Simulation summary

Task: estimate the rev-vdW-DF2 result for the surface reaction N₂H₄(ads) → NH₂NH(ads) + H(ads) on Cp-covered Rh(211) (1.7 Cp nm⁻²) (1.78 nm² cell) (remark: not checked against measurements; the search may have missed a lower arrangement of the layer).
Answer: reaction energy (each species adsorbed separately) -0.48 eV